DFT results

| formula | space group | method | result |
|---|---|---|---|
| Be1 S2 Zn1 | I-42d, tetragonal | r2SCAN+rVV10 | shear elastic modulus 50 GPa; E 127 GPa |
| Cd2 S4 Si1 | I-4, tetragonal | HSE | calculated E_g 3.16 eV |